First-principles data

Crystal, Space group, Theory, ⟨q_Bader⟩(Ag) [e], ⟨q_Bader⟩(Ni) [e], ⟨q_Bader⟩(S) [e]
AgNi2S3, P-3m1, r2SCAN, 0.39, 0.58, -0.52